DFT results

## Ga6CoLa2 [Fm-3m, cubic], double counting: fixed, bands: r2scan, kelvin: 600
r2SCAN+DMFT at 600 K with a fixed double counting results
magnetic ions' share of the states at the poorer edge of the gap by DMFT, taken as 0 if there is no gap or a wide band sets it: 0.00 %

## Nb7WMn4Ge2 [Pmm2]
r²SCAN results
bulk modulus: 163 GPa